First-principles data

We ran rev-vdW-DF2 on Pd on the Pt site (next to 6 Bi) in Pt₂Bi₃Te (space group P3̄) (substitution level 1/12) (remark: doubtful: it includes the strain energy of another functional's geometry) and found that its ΔE_sub is 0.20 eV.

When a neutral Nb antisite on the Zr site (site 2 of 2) in Zr₂Ti₂NbN₅ (space group R3m) (40 atoms per supercell) is calculated with mBEEF (remark: doubtful: the cells may differ in a second way, such as a distortion that only some of them made, so their differences needn't come from the stated change), the DOS within ~0.4 eV of E_F is 0.379 states/eV per atom.

When Ga substituting for B (site 4 of 5) in In2B5N7 (space group Cm) (1 in 15) is calculated with DFT-r2SCAN, the cell length a is 14.21 Å, the length of lattice vector b is 2.732 Å, the lattice parameter c is 6.733 Å, the doped-site bond distance d_avg, averaged over the 4 nearest neighbours is 1.891 Å and the ΔV_atom/V_atom is 3.513 %.

When the (101) Mn₂Fe₂Co₃ surface (space group I4/mmm) (8.2 Å thin film) is calculated with DFT-PBEsol (remark: doubtful), the net spin moment is 1.85 μB per atom.

When CdSnAsSb (space group Cc) is calculated with DFT-PBEsol, the incompressibility is 48 GPa.

When Mn3Cr3Fe5Si5 (space group R3m) is calculated with TM (remark: doubtful), the formation energy per atom is -0.43 eV/atom.

We ran r²SCAN+rVV10 on Sn on the vanadium site (site 1 of 2) in SrNb₂V₂O₁₁ (space group Cm) (substitution level 1/4) and found that its total spin moment m_s of the cell is 1 Bohr magnetons and its maximum local spin moment is 0.812 Bohr magnetons.

When the (010) Mg₂PtPd₃ surface (space group Cmmm) (12.1 Å thin film) is calculated with r²SCAN+SOC, the E_surf is 1.44 J m⁻².

When a neutral vacant Ru site (next to 9 Al, 4 Ni and 1 Ru) in Ru₃NiAl₆ (space group Amm2) (30-atom simulation cell, with respect to the elemental phases) is calculated with DFT-PBEsol, the defect formation energy is 1.52 eV.

We ran DFT-r2SCAN on a sheet of Pd3V2S8 and found that its ionization energy is 7.18 eV.

When the (001) B20 manganese monosilicide surface (space group P2₁3) (6.7 Å thin film) is calculated with PET-OMat-S (machine-learned potential), the E_surf is 2.06 J m⁻².

When the (112̄0) MgZnIn surface (space group P6̄m2) (11.6 Å thin film) is calculated with DFT-PBEsol, the E_surf is 0.68 J m⁻².

When Hf₂Ni₃Cu₄ (space group C2/m) is calculated with SevenNet-l3i5 (machine-learned potential), the lowest q = 0 optical phonon frequency ν_opt (minus sign if imaginary) is 64.35 cm⁻¹.

We ran DFT-PBEsol on In substituting for Pd in PtPdNi6 (space group P4/mmm) (1 in 4) and found that its ΔE_sub is -0.24 eV.

We ran rMGGAC on a neutral H vacancy (site 1 of 2) in alpha-CaB2H8 (space group Fddd) (44-atom cell) and found that its total spin moment m_s of the cell is 1 Bohr magnetons and its maximum local spin moment is 0.348 Bohr magnetons.

We ran AM05 on the (112̄0) Pd₂NiAu surface (space group R3̄m) (6.9 Å thin film) and found that its DOS within ~0.2 eV of E_F is 1.502 states/eV per atom, its spin polarization ratio near the Fermi energy is -69.87 % and its maximum local spin moment is 0.911 Bohr magnetons.

When Ta₂Nb₄C₃ (space group Cm) is calculated with rev-vdW-DF2, the DOS within ~0.4 eV of E_F is 0.459 states/eV per atom.

We ran DFT-PBEsol on La₅Se₄S (space group I4/mmm) and found that its volume per atom is 26.7 Å³/atom.

We ran SCAN+rVV10 on SrB₂MnO₆ (space group R3̄) and found that its computed width of the largest electronic gap close to E_F is 2.690 eV and its computed electronic gap between occupied and empty levels is 2.690 eV.

We ran optPBE-vdW on TaPd2 (space group I4/mmm) and found that its formation energy per atom is -0.43 eV/atom.

We ran rev-vdW-DF2 on Hf₂ZrSe₆ (space group C2/m) (remark: doubtful: the gap is so narrow that the bands may be inverted) and found that its hole conductivity effective mass (directional harmonic mean) is 0.277 mₑ.

When the (101̄0) RuZn₂Si surface (space group P6₃/mmc) (6.9 Å thin film) is calculated with DFT-PBEsol, the computed band gap is 0.00 eV.

We ran DFT-HSE06 on Ru₂RhAl₃ (space group P3̄m1) and found that its DOS within ~0.2 eV of E_F is 0.280 states/eV per atom.

When Bi on the Te site (site 1 of 3) in a sheet of V₂Te₃ (with 16.7% bismuth) is calculated with DFT (LDA), the DOS within ~0.4 eV of E_F is 0.682 states/eV per atom.

When LaAuAs (space group P6₃/mmc) is calculated with DFT-r2SCAN, the DOS within ~0.2 eV of E_F is 0.776 states/eV per atom.

When the (112̄0) Zr₂Ni₄InGa surface (space group P3̄m1) (10.4 Å thin film) is calculated with DFT-r2SCAN, the nearest-neighbor distance averaged over all atoms is 2.518 Å, the vertical distance between the film's topmost and bottommost nuclei is 9.049 Å and the shortest interatomic distance is 2.415 Å.

When a neutral vacant In site in ZnInNO (space group Pmc2₁) (32 atoms per supercell) is calculated with DFT-PBEsol (remark: doubtful: the moment doesn't fit the electron count, so bands are partly filled on this k-mesh), the total spin moment m_s of the cell is 2.698 Bohr magnetons and the maximum local spin moment is 0.661 Bohr magnetons.

When Ru₂SbAsS₂ (space group P2₁) is calculated with DFT-PBEsol, the formation energy referenced to the P21 phases of RuAsS and RuSbS is 8.389 meV/atom.

When AsSe2 (space group C2/m) is calculated with vdW-DF2, the electron effective mass is 0.24 mₑ.

We ran PET-OMat-S (machine-learned potential) on Cr3Au5 (space group Cmmm) (remark: not the ground state) and found that its elastic-constant Debye temperature T_D is 211.4 K.

When Sr₂TeH₂ (space group I4/mmm) is calculated with DFT-PBEsol, the elastic-constant Debye temperature T_D is 268.6 K.

We ran DFT-r2SCAN on Ti on the Zr site in ScZrP₂ (space group R3̄m) (substitution level 1/7) and found that its DOS within ~0.4 eV of E_F is 0.376 states/eV per atom.